Simulation summary

| Crystal | Symmetry | Functional | Magnetic moment per atom [μB/atom] |
|---|---|---|---|
| Sr4Hf3RuO12 | P4/mmm | BEEF-vdW | 0.00 |